Compound  Case  Functional  Remark  Result
trisilylamine adsorbed on 4H-SiC(0001), with one H on each top Si atom  coverage 1.02 per nm², intact  r2SCAN+rVV10  -  net atoms-in-molecules (Bader) charge on the adsorbate -0.01 e; shift in the local vacuum level above the surface upon adsorption 0.03 eV
aniline adsorbed on amorphous InGaZnO4 with 6.9 OH per nm²  0.86 intact molecules per nm²  r2SCAN+rVV10  one small patch, and a learned potential made the glass; the surface is metastable, as it has a lower form  net atoms-in-molecules (Bader) charge on the adsorbate 0.09 e; shift in the local vacuum level above the surface upon adsorption -0.54 eV
CH2C adsorbed on I-precovered Ir(111) with 3.9 I atoms per nm²  slab area 1.03 × 10⁻¹⁴ cm² per cell  rev-vdW-DF2  -  net QTAIM charge on the adsorbate -0.36 e; work function shift upon adsorption -0.03 eV; top harmonic vibrational frequency of the adsorbed species 3082 cm-1
H2S adsorbed on bare NiSi(010), in the setting Pnma, whose b is the shortest axis  coverage 0.89 per nm², intact  r2SCAN+rVV10  the thin slab distorts; the surface is metastable, as it has a lower form; at best metastable, as a reacted form is lower in r2SCAN+rVV10; a bond of the surface opens  net atoms-in-molecules (Bader) charge on the adsorbate 0.02 e; Δφ upon adsorption -0.68 eV
Ti(CH3)Cl on Al-terminated γ-TiAl(110)  -  rev-vdW-DF2  -  net QTAIM charge on the adsorbate -0.49 e; change in work function due to adsorption of one adsorbate per 1.37 nm² -0.15 eV; top harmonic vibrational frequency of the adsorbed species 2998 cm-1
SiMe3(NHSiMe3) adsorbed on bare β-Mo2N(001)  coverage 0.69 per nm², intact  r2SCAN+rVV10  the surface is metastable, as it has a lower form; at best metastable, as a reacted form is lower in r2SCAN+rVV10  net atoms-in-molecules (Bader) charge on the adsorbate -0.12 e; Δφ upon adsorption -0.94 eV
Ti(CH3CH(CH2)CH3)I3 adsorbed on Al-terminated Al3Ti(110)  -  rev-vdW-DF2  -  net QTAIM charge on the adsorbate -1.52 e; change in work function due to adsorption of one adsorbate per 1.4 nm² 0.02 eV; top harmonic vibrational frequency of the adsorbed species 2997 cm-1
AlMe2Cl adsorbed on chlorinated rutile TiO2(110), with 2.6 terminal Cl and 2.6 bridging Cl per nm²  0.87 intact molecules per nm²  r2SCAN+rVV10  at best metastable, as a reacted form is lower in r2SCAN+rVV10  net atoms-in-molecules (Bader) charge on the adsorbate 0.20 e; shift in the local vacuum level above the surface upon adsorption 0.11 eV
hexafluorobutadiene adsorbed on Si0.5Ge0.5(100)-(2×1), with one H on each dimer atom  0.82 intact molecules per nm²  r2SCAN+rVV10  one random arrangement of the alloy; at best metastable, as a reacted form is lower in r2SCAN+rVV10  net atoms-in-molecules (Bader) charge on the adsorbate -0.05 e; shift in the local vacuum level above the surface upon adsorption -0.17 eV
cyclo-[CH2CH2CH2CH2CH] on Si-terminated CoSi2(111)  -  rev-vdW-DF2  -  net QTAIM charge on the adsorbate -0.56 e; change in work function due to adsorption of one adsorbate per 1.12 nm² -0.40 eV; top harmonic vibrational frequency of the adsorbed species 2995 cm-1
Al(NMe2)3 adsorbed on hydroxylated monoclinic HfO2(-111), with 2.3 terminal OH and 2.3 bridging OH per nm²  0.76 intact molecules per nm²  r2SCAN+rVV10  -  net atoms-in-molecules (Bader) charge on the adsorbate 0.20 e; shift in the local vacuum level above the surface upon adsorption 0.00 eV
Ir(EtCp)(cod) adsorbed on Al/Ir-terminated IrAl(110) precovered with 4.5 Al per nm²  1.79 nm² cell, cod: 1,5-cyclooctadiene  rev-vdW-DF2  -  net QTAIM charge on the adsorbate -2.08 e; work function shift upon adsorption -0.45 eV; top harmonic vibrational frequency of the adsorbed species 3104 cm-1
HfCp2Cl2 adsorbed on bare Ru(0001)  coverage 0.99 per nm², intact  r2SCAN+rVV10  at best metastable, as a reacted form is lower in r2SCAN+rVV10  net atoms-in-molecules (Bader) charge on the adsorbate -0.19 e; Δφ upon adsorption -1.75 eV
Co(0001) with adsorbed Co(CO)(NO)  -  rev-vdW-DF2  a ligand is bound by another atom than usual  net QTAIM charge on the adsorbate -1.04 e; change in work function due to adsorption of one adsorbate per 0.85 nm² 0.01 eV; top harmonic vibrational frequency of the adsorbed species 1378 cm-1
Ru(cyclo[C(CHCH3)CHCHCHCH]) adsorbed on Ru/Si-terminated CsCl-type RuSi(110)  -  rev-vdW-DF2  -  net QTAIM charge on the adsorbate -0.21 e; change in work function due to adsorption of one adsorbate per 0.97 nm² -1.16 eV; top harmonic vibrational frequency of the adsorbed species 3152 cm-1
Mo(111) with adsorbed Mo(CH2CHCH2)(CO)2  -  rev-vdW-DF2  -  net QTAIM charge on the adsorbate -2.34 e; change in work function due to adsorption of one adsorbate per 1.2 nm² -0.10 eV; top harmonic vibrational frequency of the adsorbed species 3054 cm-1
EtCOOH adsorbed on bare TiN(100)  0.86 intact molecules per nm²  r2SCAN+rVV10  at best metastable, as a reacted form is lower in r2SCAN+rVV10  net atoms-in-molecules (Bader) charge on the adsorbate -0.11 e; Δφ upon adsorption -0.40 eV
SiH2OH on the Mo/Si-terminated (110) surface of tetragonal MoSi2  -  rev-vdW-DF2  -  net QTAIM charge on the adsorbate -0.14 e; change in work function due to adsorption of one adsorbate per 1.25 nm² 0.26 eV; top harmonic vibrational frequency of the adsorbed species 3644 cm-1
SiH2 adsorbed on α-cristobalite SiO2(101) with 4.9 × 10¹⁴ single silanols per cm²  0.61 intact molecules per nm²  r2SCAN+rVV10  at best metastable, as a reacted form is lower in r2SCAN+rVV10  net atoms-in-molecules (Bader) charge on the adsorbate 0.14 e; shift in the local vacuum level above the surface upon adsorption 0.21 eV
AlCl3 on an otherwise clean W(110) surface  0.88 intact molecules per nm²  r2SCAN+rVV10  at best metastable, as a reacted form is lower in r2SCAN+rVV10  net atoms-in-molecules (Bader) charge on the adsorbate -0.32 e; Δφ upon adsorption 0.29 eV
HNEt2 adsorbed on β-Si3N4(0001) with 6.0 NH2 and 6.0 NH per nm²  0.67 intact molecules per nm²  r2SCAN+rVV10  -  net atoms-in-molecules (Bader) charge on the adsorbate 0.01 e; shift in the local vacuum level above the surface upon adsorption -0.24 eV
atomic F adsorbed on fluorinated β-Ga2O3(010), with 2.9 terminal F and 8.7 bridging F per nm²  areal density of adsorbates: 0.73 nm⁻²  r2SCAN+rVV10  the surface is metastable, as it has a lower form; a bond of the surface opens  net atoms-in-molecules (Bader) charge on the adsorbate -0.78 e; shift in the local vacuum level above the surface upon adsorption 0.56 eV; absolute net spin population of the adsorbate from Hirshfeld analysis 0.00 Bohr magnetons
HCl adsorbed on chlorinated α-Al2O3(0001), with 5.1 terminal Cl and 5.1 bridging OH per nm²  0.73 intact molecules per nm²  r2SCAN+rVV10  -  net atoms-in-molecules (Bader) charge on the adsorbate -0.02 e; shift in the local vacuum level above the surface upon adsorption -0.20 eV
CH3NH adsorbed on the Al/Rh termination of RhAl(110)  -  rev-vdW-DF2  -  net QTAIM charge on the adsorbate -0.61 e; change in work function due to adsorption of one adsorbate per 1.01 nm² -0.52 eV; top harmonic vibrational frequency of the adsorbed species 3349 cm-1